{"formula": "zinc-blende ZnS(110), with one H2S for each top Zn, a third of them split into SH and H", "case": "C atom (in C5H16NSi, which has no bond to the surface; bonded to 3 H and Si; one of 3 alike) of reacted SiMe3(NMe2) (turned into C5H16NSi (with H from the slab, with no bond to the surface)), coverage 0.82 per nm²", "xc": "r²SCAN ΔSCF on r²SCAN+rVV10 geometries", "remark": "its lab check passed, but had no case like this; the surface is metastable, as it has a lower form; other products may be lower", "BE(C 1s) relative to E_vac of the surface prior to adsorption (single-line experimental calibration) [eV]": 290.48}
{"formula": "amorphous In-Zn oxide (In:Zn = 1:5)", "case": "O atom (bonded to 4 Zn at 1.88 to 1.99 Å), defect-free, quenched sample 5", "xc": "HSE06 on r²SCAN geometries", "remark": "such values missed their lab check; a learned potential made the glass", "C_Q (e²qQ/h) of ¹⁷O [MHz]": -1.62}